Simulation summary

Within r2SCAN+D4, Na4SiCN4 in No. 12 is found to have a mean high-frequency relative permittivity of 3.120 and an orientationally averaged refractive index in the long-wavelength limit of 1.766.

Pb2Sn2HgSe5 in Cm was studied in r2SCAN meta-GGA, where its mean first-shell distance at the Se site equals 3.019 Å.

SiGe3 in R3m was studied in DFT-LDA (remark: without LO-TO splitting), where its ω_max(Γ) equals 401 cm^-1.

Within PET-OMAD-S (machine-learned potential), Ta2WAl in No. 123 is found to have a frequency of the lowest Γ-point optical mode (negative values denote imaginary frequencies) of 121.1 cm^-1.

Within DFT (PBEsol), Pb2SnSTe2 in No. 156 (-0.8% (0001) biaxial strain) is found to have a strain energy of 0.843 meV atom⁻¹ and an average in-plane stress (σxx + σyy)/2 (tensile > 0) of -0.570 GPa.

HfTa2 in No. 189 was studied in HSE06 hybrid DFT (remark: doubtful: it includes the strain energy of another functional's geometry), where its E_form equals 0.3 eV/atom.

Cd4HgSe2Te3 in Imm2 was studied in Stillinger-Weber (force field), where its compression modulus equals 46 GPa.

Ti3MoCN in No. 44 was studied in DFT (PBEsol), where its frequency of the lowest Γ-point optical mode (negative values denote imaginary frequencies) equals 191.5 cm^-1, its e-ph coupling constant equals 0.332 and its electron mean free path at 300 K equals 4.863 nm.

Within r2SCAN+D4, ordered Sr2AsCl0.5Br0.5 in No. 10 is found to have a hole conductivity effective mass (directional harmonic mean) of 0.723 m_e.

Within PET-OMAD-S (machine-learned potential), BaSr3Mg2As4 in Cm is found to have an E_form of -1.1 eV/atom.

Within PET-OMat-S (machine-learned potential), RbZnAs in No. 187 is found to have a frequency of the lowest Γ-point optical mode (negative values denote imaginary frequencies) of 63.29 cm^-1, an isotropic average of the lattice thermal conductivity tensor at 300 K of 3.184 W/m-K, a κL perpendicular to c at 300 K of 4.037 W/m-K, a κph ∥ c at 300 K of 1.480 W/m-K and an average lattice thermal conductivity of the isotopically pure crystal at 300 K of 3.240 W/m-K.

BAl3Sb4 in No. 160 (pressure: 0.5 GPa) was studied in SCAN, where its D(E) averaged from about 0.2 eV below to about 0.2 eV above EF equals 0.031 states/eV per atom.

Within GFN1-xTB (tight binding), WMoSe2S2 in P1 (remark: doubtful: it relaxed to a cell whose proportions differ from the given one's by over 8%) is found to have a compression modulus of 54 GPa.

Within M06-SX, BeCdO2 in No. 115 is found to have a volume per atom of 11 Å3/atom.

Within DFT (PBEsol), Ba2AuP in No. 225 (+1.5% (111) biaxial strain) (remark: doubtful) is found to have a mean high-frequency relative permittivity of 19.79 and an orientationally averaged refractive index in the long-wavelength limit of 4.449.

Within DFT-LDA, SnIn4Se7 in No. 164 is found to have an E_form of -0.5 eV/atom.

Within PET-OMat-S (machine-learned potential), Mo2GaC MAX phase in No. 194 (+2% strain along [1-100], no Poisson relaxation) is found to have a frequency of the lowest Γ-point optical mode (negative values denote imaginary frequencies) of 71.14 cm^-1.

Within DFT (PBEsol), LiBeAs in No. 194 is found to have an elastic stiffness coefficient c13 of 13.88 GPa, an elastic stiffness coefficient c33 of 44.32 GPa, an elastic stiffness coefficient c44 of 21.69 GPa, a νH of 0.197, a longitudinal wave speed cL in a polycrystal of 5.573 km/s and a transverse acoustic velocity vT in polycrystalline form of 3.425 km/s.

Cu4Hg2SiGeS8 in Pm (+1% uniaxial strain along [100], other dimensions held) was studied in HSE06 hybrid DFT, where its computed Eg equals 1.4 eV.

Hf3NbN4 in No. 187 was studied in HSE06 hybrid DFT, where its E_form equals -1.6 eV/atom.

Cs4Na4Po3Te in No. 107 was studied in DFT (PBEsol), where its longitudinal wave speed cL in a polycrystal equals 2.297 km/s, its transverse acoustic velocity vT in polycrystalline form equals 1.238 km/s and its Debye temperature from elastic constants equals 119.3 K.

Co4Ni5 in No. 139 was studied in EAM (force field), where its compression modulus equals 179 GPa.

Al2Sn3SiO11 in No. 1 was studied in SevenNet-0+D3(BJ) (machine-learned potential), where its compression modulus equals 38 GPa.

SrGeNb2O8 in No. 12 (-3% equibiaxial strain in (001), other strain components zero) was studied in r2SCAN meta-GGA (remark: without LO-TO splitting), where its ω_max(Γ) equals 917 cm^-1.